Simulation summary

According to r²SCAN+U, FeTiTaO6 (iron titanium tantalum oxide) (Fdd2) has a density of 5.82 g/cm³ and an energy above competing phases of 16 meV/atom.

At the r²SCAN+rVV10 level, Nb2TiBaGe2Sb2 (Fmmm) shows a shear modulus of 39 GPa and a Young's modulus of 97 GPa.